crystal, symmetry, system, theory, remark, result
Ba2CaP2, P2_1/c, 300 K, r²SCAN+rVV10, -, frequency below which heat is carried in 100 nm grains (50%) 37 cm-1; frequency below which heat is carried in 100 nm grains (90%) 194 cm-1
Sr3CrSb2O9, P-3m1, -, r²SCAN+U, has imaginary modes; without LO-TO splitting, highest zone-center phonon 689 cm⁻¹